First-principles data

Calculations on tetragonal ZrNb7 in #123 with r2SCAN meta-GGA yield a ρ_calc of 8.28 g/cc, an E_coh of 6.29 eV per atom and a density of states at the Fermi level of 1.542 per eV per atom.
Calculations on Rb2K5CaH4 in P4/mmm with r2SCAN meta-GGA yield a ρ_calc of 1.34 g/cc and an E_coh of 1.66 eV per atom.
With r2SCAN+rVV10, we obtain for tetragonal BaPt2Bi2 in #129 a ρ_calc of 12.05 g/cc, a formation energy with respect to competing phases of 19 meV/atom, an E_coh of 4.58 eV per atom and a density of states at the Fermi level of 0.55 per eV per atom.
Calculations on tetragonal Cu6P2Se in #139 with r2SCAN meta-GGA yield a ρ_calc of 6.71 g/cc, a formation energy with respect to competing phases of 24 meV/atom, an E_coh of 3.74 eV per atom and a density of states at the Fermi level of 0.35 per eV per atom.
Calculations on tetragonal ammonium tetrafluorogallate in #120 with r2SCAN meta-GGA yield a ρ_calc of 3.13 g/cc, a formation energy with respect to competing phases of -34 meV/atom and an E_coh of 3.81 eV per atom.
Measurements on CdBr2 (R-3m) find a cohesive energy of 155 kcal/mol, or 2.24 eV per atom (total bonding energy per mole of formula units). Measurements on CdBr2 (hexagonal) find a density of 5.19 g/cm³ (298 K). Calculations on CdBr2 in P63mc with r2SCAN+rVV10 yield a ρ_calc of 5.24 g/cc, a formation energy with respect to competing phases of -110 meV/atom and an E_coh of 2.48 eV per atom.
Calculations on tetragonal RhAsO4 in #109 with r2SCAN meta-GGA yield a ρ_calc of 6.70 g/cc, a formation energy with respect to competing phases of -7 meV/atom and an E_coh of 4.39 eV per atom.
With r2SCAN meta-GGA, we obtain for tetragonal CaN8 in #139 a ρ_calc of 1.47 g/cc, a formation energy with respect to competing phases of 39 meV/atom, an E_coh of 4.68 eV per atom and a density of states at the Fermi level of 0.41 per eV per atom.
With DFT (PBE), we obtain for ScAu2 in I4/mmm a ρ_calc of 12.98 g/cc, a formation energy with respect to competing phases of -121 meV/atom, an E_coh of 4.23 eV per atom and a density of states at the Fermi level of 0.37 per eV per atom.
With r2SCAN+rVV10, we obtain for rhombohedral Bi2SCl in #166 a ρ_calc of 6.61 g/cc, a formation energy with respect to competing phases of 67 meV/atom, an E_coh of 2.93 eV per atom and a density of states at the Fermi level of 0.13 per eV per atom.
Calculations on TaNb4Te4 in I4/m (no spin) with r2SCAN meta-GGA yield a ρ_calc of 8.86 g/cc, an E_coh of 5.17 eV per atom and a density of states at the Fermi level of 0.513 per eV per atom.
With r2SCAN+rVV10, we obtain for rhombohedral Cs2K2CdP2 in #166 a ρ_calc of 3.09 g/cc, a formation energy with respect to competing phases of 28 meV/atom and an E_coh of 2.13 eV per atom.
Calculations on BaZnBe2O4 in P-62c with r2SCAN meta-GGA yield a ρ_calc of 4.90 g/cc, a formation energy with respect to competing phases of 41 meV/atom and an E_coh of 5.39 eV per atom.
In the lab, HfBe2 (P6/mmm) shows a density of 8.322 g/cm³ (X-ray density). Calculations on hexagonal HfBe2 in #191 with r2SCAN meta-GGA yield a ρ_calc of 8.33 g/cc, a formation energy with respect to competing phases of 3 meV/atom, an E_coh of 4.85 eV per atom and a density of states at the Fermi level of 0.49 per eV per atom.
Calculations on Ba3RhN3 in Cmcm with DFT (PBEsol) yield a ρ_calc of 6.50 g/cc and a density of states at the Fermi level of 0.51 per eV per atom.
With r2SCAN+rVV10, we obtain for rhombohedral Sc2GeI2 in #166 a ρ_calc of 4.90 g/cc, a formation energy with respect to competing phases of -44 meV/atom and an E_coh of 4.34 eV per atom.
As measured, HoCu3S3 (trigonal, P-3) has a density of 6 g/cm³ (X-ray). With r2SCAN+rVV10, we obtain for rhombohedral HoCu3S3 in #148 a ρ_calc of 6.30 g/cc and a formation energy with respect to competing phases of 1 meV/atom.
Calculations on hexagonal Sc3Ru3BAs2 in #189 with r2SCAN meta-GGA yield a ρ_calc of 7.43 g/cc, a formation energy with respect to competing phases of -37 meV/atom, an E_coh of 5.79 eV per atom and a density of states at the Fermi level of 0.19 per eV per atom.
With r2SCAN+D4, we obtain for orthorhombic CdI3 in #59 a ρ_calc of 4.73 g/cc, a formation energy with respect to competing phases of 60 meV/atom and a density of states at the Fermi level of 0.11 per eV per atom.
With r2SCAN+rVV10, we obtain for tetragonal Tl4HgI2Cl4 in #128 a ρ_calc of 6.95 g/cc and an E_coh of 2.61 eV per atom.
Calculations on orthorhombic ZrMoP2 in #44 with r2SCAN meta-GGA yield a ρ_calc of 6.31 g/cc, a formation energy with respect to competing phases of 115 meV/atom, an E_coh of 5.54 eV per atom and a density of states at the Fermi level of 0.17 per eV per atom.
Calculations on KTlTe2 in I4/mcm with r2SCAN+rVV10 yield a ρ_calc of 6.04 g/cc, a formation energy with respect to competing phases of 6 meV/atom and an E_coh of 2.73 eV per atom.
Calculations on trigonal Y2PdTe2 in #164 with r2SCAN+rVV10 yield a ρ_calc of 5.61 g/cc, a formation energy with respect to competing phases of 438 meV/atom, an E_coh of 4.64 eV per atom and a density of states at the Fermi level of 0.13 per eV per atom.
With r2SCAN meta-GGA, we obtain for monoclinic CdBe(SCN)4 in #5 a ρ_calc of 1.44 g/cc, a formation energy with respect to competing phases of 261 meV/atom and an E_coh of 4.77 eV per atom.